Relaxed structures from a DFT study of the reaction Rh(CH2CHCH2)(CO)2* + O* → Rh(CH2CHCH)(CO)2* + OH* on Rh(211) precovered with 7.5 O per nm²

They can include metastable forms and reference structures, such as a clean host or a free molecule. Learned potentials proposed many of the starting structures, and made any amorphous part.

A slab (O8Rh72), relaxed in rev-vdW-DF2 with the first 36 atoms held:
80
Lattice="10.4379 0 0 -2.0876 10.227 0 0 0 25" pbc="T T F"
Rh 9.394 0.852 6
Rh 7.307 2.557 6
Rh 5.219 4.261 6
Rh 3.131 5.966 6
Rh 1.044 7.67 6
Rh -1.044 9.375 6
Rh 3.479 0 6.778
Rh 1.392 1.704 6.778
Rh -0.696 3.409 6.778
Rh 7.654 5.114 6.778
Rh 5.567 6.818 6.778
Rh 3.479 8.523 6.778
Rh 5.915 0.852 7.556
Rh 3.827 2.557 7.556
Rh 1.74 4.261 7.556
Rh -0.348 5.966 7.556
Rh 8.002 7.67 7.556
Rh 5.915 9.375 7.556
Rh 0 0 8.334
Rh 8.35 1.704 8.334
Rh 6.263 3.409 8.334
Rh 4.175 5.114 8.334
Rh 2.088 6.818 8.334
Rh 0 8.523 8.334
Rh 2.436 0.852 9.112
Rh 0.348 2.557 9.112
Rh 8.698 4.261 9.112
Rh 6.611 5.966 9.112
Rh 4.523 7.67 9.112
Rh 2.436 9.375 9.112
Rh 6.959 0 9.89
Rh 4.871 1.704 9.89
Rh 2.783 3.409 9.89
Rh 0.696 5.114 9.89
Rh -1.392 6.818 9.89
Rh 6.959 8.523 9.89
Rh 7.302 2.553 10.645
Rh 5.218 4.257 10.62
Rh 3.122 5.966 10.643
Rh 9.396 0.854 10.652
Rh 1.046 7.676 10.652
Rh -1.048 9.367 10.656
Rh 1.376 1.7 11.414
Rh 9.735 3.399 11.425
Rh 7.653 5.085 11.43
Rh 5.552 6.808 11.389
Rh 3.472 8.53 11.401
Rh 1.397 10.215 11.41
Rh 5.911 0.829 12.203
Rh 3.803 2.525 12.184
Rh 1.727 4.252 12.182
Rh -0.326 5.959 12.17
Rh 7.998 7.663 12.179
Rh 5.902 9.379 12.184
Rh 8.295 1.695 13.026
Rh 6.227 3.427 12.989
Rh 4.196 5.087 12.973
Rh -0.014 8.461 13.029
Rh 8.315 10.182 13.004
Rh 2.078 6.778 13.061
Rh 6.56 5.986 13.69
Rh 4.541 7.609 13.718
Rh 8.608 4.292 13.843
Rh 2.495 0.883 13.856
Rh 0.346 2.59 14.12
Rh 2.525 9.354 14.121
Rh 4.917 1.856 14.485
Rh 2.92 3.482 14.48
Rh 8.966 6.857 14.476
Rh 6.975 8.446 14.526
Rh 7.058 0.012 14.607
O 0.674 0.74 14.644
Rh 0.703 5.175 14.562
O 8.869 2.532 14.692
O 2.868 7.479 14.736
O 0.629 9.307 14.666
O -1.071 5.295 15.492
O 5.37 0.353 15.59
O 1.36 3.596 15.589
O 6.3 9.581 15.813
